According to r²SCAN on r²SCAN+rVV10 geometries, a 180° domain wall on the (010) plane of Pca2_1 Hf0.250Zr0.750O2 (with the tetragonal pattern reversed and the polar layers in register, which is locally Pbca, one random arrangement of 168 sites) (remark: not checked against measurements) has a domain wall energy of -18 mJ/m² and a mean wall-motion energy barrier, wall kept planar, one step, with O staying in its cation tetrahedron of 540 mJ/m².